1. clean Pd(111) surface, surface Pd atom (bonded to 9 Pd, and to C of the adsorbate; 0.2 Å above the adsorbate-free surface's top heavy atom; one of 2 alike) beside reacted AlEt3 (split into C2H5Al (on Pd) and 2 × C2H5 (on Pd)), adsorption density 0.95 nm⁻²: r²SCAN+rVV10 (remark: other products may be lower) lower end of the Pd–Pd bond-length range 2.74 Å, longest Pd–Pd bond 2.90 Å, length of the Pd-C bond to the adsorbed species 2.05 Å